Simulation summary

Task: estimate the r2SCAN+rVV10 result for the band of the O-H stretch of weakly hydrogen-bonded OH bonded to Si (3 modes per cell) at the reacting site before the step O-HfBr3* + H2O → O-HfBr2(OH)* + HBr (earlier: HfBr4 binds at O-H and loses Br as HBr) on hydroxylated α-cristobalite SiO2(101) (single silanols, 4.9 OH/nm²) (1.6 nm² cell) (remark: not checked against measurements).
Answer: infrared intensity (per cell, field normal to the surface) 97 km/mol

Q: What does PBEsol give for the band of the rock of CH3 bonded to N (the 4th highest in wavenumber of 4 such; 5 modes per cell) at the reacting site after the step N-H* + Hf(NMe2)4 → N-Hf(NMe2)3* + HNMe2 on NH2/NH-terminated amorphous Si3N4 (4.3 NH2/nm², 4.3 NH/nm²) (1.2 nm² cell) (remark: not checked against measurements; one small patch, and a learned potential made the glass; the product may have lower forms; rough, from few k-points)?
A: The infrared intensity (per cell, summed over both in-plane directions) is 510 km/mol.

Q: What does PBEsol give for the band of the C-O stretch of CO bonded to Ni and Ru (2 modes per cell) at the reacting site after the step Ni(CO)4 → Ni(CO)3* + CO* on bare Ru(0001) (1.0 nm² cell) (remark: not checked against measurements; the product may have lower forms)?
A: The infrared intensity (per cell, field normal to the surface) is 110 km/mol.

Q: What does r2SCAN+rVV10 give for the band of the scissor of SiH2 bonded to Cl and Si (one mode per cell) at the reacting site after the step SiH2Cl2(g) → SiH2Cl* + Cl* (at the two atoms of one dimer (bare Si and bare Si)) on otherwise H-covered Si(001)-2×1 (2.4 nm² cell) (remark: not checked against measurements; the product may have lower forms)?
A: The infrared intensity (per cell, field normal to the surface) is 9.8 km/mol.